DFT results

crystal & space group & case & theory & remark & result \\
\hline
cubic intermetallic RuTi & Pm$\bar{3}$m, No. 221 & Cd$_{\mathrm{Ti}}$ defect & RPBE on r2SCAN geometries & not checked against measurements; may not be converged with the cell's size & solution energy of Cd relative to bulk Cd and bulk Ti 2.01 eV \\
an extra Ru atom in amorphous ZrSiO4 & - & charge +2, Fermi level at mid-gap, mean over cells' lowest sites & PBEsol on r2SCAN geometries & not checked against measurements; a learned potential made the glass; this method may prefer other sites & solution energy with bulk ruthenium as the reference state 3.55 eV; formation energy with μ_Ru set to the energy of an isolated Ru atom -4.22 eV \\
hexagonal tungsten carbide (WC) & P$\bar{6}$m2, No. 187 & fluorine trapped by the carbon vacancy, F next to 6 W and 8 C, including the vacancy's formation, F taken from HF with release of H2, removed C referred to the pure element & r2SCAN+rVV10 on rescaled r2SCAN geometries & not checked against measurements & E$_{sol}$ (no ZPE) 3.12 eV; heat of solution with the ZPE correction calculated in r2SCAN 3.07 eV \\
orthorhombic titanium silicide (TiSi$_{2}$) & Cmcm, No. 63 & phosphorus trapped by the titanium vacancy, P next to 8 Si, including the vacancy's formation, P taken from P2 gas, removed Ti referred to the pure element & r2SCAN+rVV10 on rescaled r2SCAN geometries & not checked against measurements & E$_{sol}$ (no ZPE) 3.47 eV; heat of solution with the ZPE correction calculated in r2SCAN 3.49 eV \\